| formula | space group | case | functional | remark | result |
|---|---|---|---|---|---|
| PbCaF4 | P4/mmm | - | LDA (VWN) | doubtful | effective mass of electrons 0.85 m_e |
| Y2ZrScP2 | Immm | -0.8% biaxial strain in the (001) plane | r2SCAN | - | longest Sc bond length in the first coordination shell 2.835 angstrom; strain perpendicular to the (001) plane 0.487 % |
| germanium(II) oxide | Imm2 | - | optPBE-vdW | - | cell volume per atom 20.8 A^3/atom |
| Pt5Au | P-62m | lattice parameters set to Pt5Cu values | HSE06 | - | calculated bandgap 0.00 eV |
| B3 beryllium sulphide | - | - | PBEsol on HSE06 bands + SOC | doubtful | 300 K electron mobility averaged over x, y and z 561.8 cm² V⁻¹ s⁻¹ |
| MgZn2SeTe2 | P3m1 | - | PBEsol | - | elastic modulus C13 30.95 GPa; elastic modulus C33 89.04 GPa; elastic modulus C44 15.73 GPa; polycrystalline Poisson's ratio ν (Hill average) 0.325; longitudinal sound velocity v_l (polycrystalline) 3.870 km s⁻¹; v_t (polycrystal) 1.970 km s⁻¹ |
| Sn2Si2Ge | R3m | -2.4% uniaxial strain parallel to [0001] | OFR2 | - | DOS near E_F (about ±0.2 eV) 0.036 states/eV per atom |
| YNi3Ga2 | Cmmm | - | r2SCAN | - | DOS near E_F (about ±0.2 eV) 0.723 states/eV per atom; unscreened plasma energy averaged over polarisation directions 5.284 eV; directionally averaged resistivity–mean free path product 9.016 10⁻¹⁶ Ω m² |
| Ca4AsSeSCl | I-4m2 | -1% uniaxial strain parallel to [100] | r2SCAN | - | strain energy 0.903 meV atom⁻¹; uniaxial stress σ (positive in tension) -1.169 GPa |
| CaSnSeTe | Pmm2 | - | SevenNet-0 (machine-learned potential) | - | E_form -1.04 eV atom⁻¹ |
| ScZrNi2 | P4/mmm | lattice parameters set to ScZrRu2 values | OFR2 | - | DOS near E_F (about ±0.2 eV) 0.920 states/eV per atom; ⟨v_F⟩ 3.902 10⁵ m/s |
| ScNi5 | F-43m | +1.6% equibiaxial strain in (111), other strain components zero | rSCAN | - | DOS near E_F (about ±0.2 eV) 1.389 states/eV per atom |
| SrTaP2O8 | C2/m | lattice parameters set to SrVP2O8 values | r2SCAN | without LO-TO splitting | top zone-centre optical mode 1221 cm⁻¹ |
| KRbLaYTe4 | P2/m | - | HSE06 | - | E_form -1.66 eV atom⁻¹ |
| Ti2W2CN | I-4m2 | - | r2SCAN | - | E_form -0.63 eV atom⁻¹ |
| B2Al4P5As | P3m1 | ε_biax = +0.75% in the (0001) plane | r2SCANh | - | calculated direct band gap 1.513 eV; strain energy 1.194 meV atom⁻¹; average in-plane stress (tensile positive) 1.513 GPa |
| boron antimonide | F-43m | - | WC | - | cell volume per atom 17.8 A^3/atom |
| Ta2Si | I4/mcm | - | PET-OMAD-S (machine-learned potential) | - | lowest ω_opt(Γ) (< 0 if imaginary) 97.12 cm⁻¹ |
| Cd2Zn2Se3Te | Pm | +4.5% shear strain between [001] and [010] | WC | - | calculated direct band gap 0.500 eV |
| BaTiP2 | R-3m | - | PBEsol+DMFT | - | maximum PM-phase persistent d-shell moment 0.000 Bohr magnetons; max. instantaneous d moment 1.474 Bohr magnetons; mass enhancement factor 1.055 |
| In2Al3AsSb4 | R3m | - | r2SCAN | - | lowest ω_opt(Γ) (< 0 if imaginary) 30.00 cm⁻¹ |
| Ga2Se2Te | I41md | ε_biax = +3% in the (100) plane | PBEsol | - | ε_s 9.8 |
| Ge3Pb6C | R3m | - | PET-OMAD-S (machine-learned potential) | - | VRH shear modulus G 8.43 GPa; E_Hill 23.62 GPa; elastic modulus C11 50.64 GPa; elastic modulus C12 31.35 GPa; elastic modulus C13 33.72 GPa; elastic modulus C33 59.03 GPa |
| AgAuCuNbTe4 | P222 | - | HSE06 | without LO-TO splitting | top zone-centre optical mode 250 cm⁻¹ |